crystal, system, method, remark, result
free-standing 2H-WS2 monolayer with Os at the W site, -, hybrid DFT (HSE06), "such sites, shapes and spins missed their lab check", "net spin moment (charge 0) 0.0 μB; distance from the Os atom to its nearest neighbour, S (charge 0) 2.31 Å; Bader charge of the Os atom (charge 0) 0.59 e; net spin moment (charge -1) 1 μB; distance from the Os atom to its nearest neighbour, S (charge -1) 2.33 Å; Bader charge of the Os atom (charge -1) 0.62 e"
O vacancy with 2 added H atoms near the amorphous HfO2/amorphous SiO2 interface, "d_int = 0.3 Å (in a-HfO2, from interface #1)", hybrid DFT (HSE06), one site in one model, net spin moment (charge state 0) 0.00 μB
one H2S molecule on free-standing graphene with a six-atom hole (one ring) whose 6 rim atoms are replaced by N, at the transition state for passing through, HSE06-D3(BJ) on r2SCAN+rVV10 geometries, the molecule can also react with the sheet, net spin moment 0.98 μB
three-coordinated Si dangling-bond site (all three neighbours Si) near the interface of La-doped HfO2/SiO2 on a Si(001) substrate, "d = 0.7 Å into Si, interface 4: lower Si(001)/SiO2", hybrid DFT (HSE06), one site in one model, "net spin moment (charge state -1) 0.00 μB; length of the Si atom's shortest bond, to Si (charge state -1) 2.345 Å; intrinsic atomic orbital (IAO) charge of the Si atom (charge state -1) -0.34 e"
interstitial hydrogen close to the interface of SiO2 with the (1-100) face of 4H-SiC, "2.9 Å into the 4H-SiC from interface 1, bonded to 1 C + 1 Si at charge +1, bonded to 3 Si at charge -1", hybrid DFT (HSE06), one site in one model; its depth differs with its charge, "net spin moment (charge state -1) 0.00 μB; length of the H atom's shortest bond, to Si (charge state -1) 1.743 Å; intrinsic atomic orbital (IAO) charge of the H atom (charge state -1) -0.30 e"
an O dangling bond (backed by one Si) with added OH near the interface of SiO2 on Si(001), 4.0 Å into the amorphous SiO2 from interface 1, hybrid DFT (HSE06), one site in one model, net spin moment (charge state 0) 0.00 μB
N dangling bond (backed by three Ga) near the interface of Al2O3 on Al0.25Ga0.75N(0001), 1.2 Å into the Al0.25Ga0.75N from its (000-1) nitrogen-face interface with Al2O3 (interface 2), hybrid DFT (HSE06), one site in one model, "net spin moment (charge state -1) 0.00 μB; length of the N atom's shortest bond, to Ga (charge state -1) 1.864 Å; intrinsic atomic orbital (IAO) charge of the N atom (charge state -1) -0.91 e"
a Ga dangling bond (backed by two As and one O) near the interface of Al2O3 on Ga-terminated GaAs(001), "0.5 Å into the GaAs from interface 2, the lower cation-terminated (001) face of GaAs against Al2O3", hybrid DFT (HSE06), one site in one model, "net spin moment (charge state +1) 0.00 μB; length of the Ga atom's shortest bond, to O (charge state +1) 1.822 Å; intrinsic atomic orbital (IAO) charge of the Ga atom (charge state +1) 0.59 e"
Ga dangling bond (backed by three N) with added H near the interface of SiO2 on GaN(1-100), "0.6 Å deep in GaN, measured from interface 1", hybrid DFT (HSE06), one site in one model; the passivant doesn't stay bonded at the defect; the defect moves or rebonds away from this site, net spin moment (charge state +2) 0.00 μB
O vacancy near the interface of a-HfO2 on ML WS2, "within a-HfO2, 1.1 Å beyond interface 1, first shell of 2 Hf", HSE06+D3(BJ), one site in one model; the defect moves or rebonds away from this site, "net spin moment (charge state +2) 0.00 μB; shortest distance across the vacancy, Hf-Hf (charge state +2) 3.39 Å"
O-vacancy defect near the Al2O3–4H-SiC(0001) interface, "3.1 Å deep in a-Al2O3 on C-face 4H-SiC (000-1), interface 2, 3 Al neighbours", hybrid DFT (HSE06), one site in one model, "net spin moment (charge state 0) 0.00 μB; shortest distance across the vacancy, Al-Al (charge state 0) 2.76 Å"
"interstitial hydrogen near the SiO2-on-Si0.75Ge0.25(110) interface, Si0.75Ge0.25 strained to Si", "0.1 Å deep in Si0.75Ge0.25 from interface 2, bonded to 2 Si in the +1 charge state and to 1 Si in the -1 state", hybrid DFT (HSE06), one site in one model; its depth differs with its charge, "net spin moment (charge state +1) 0.00 μB; length of the H atom's shortest bond, to Si (charge state +1) 1.581 Å; intrinsic atomic orbital (IAO) charge of the H atom (charge state +1) -0.16 e"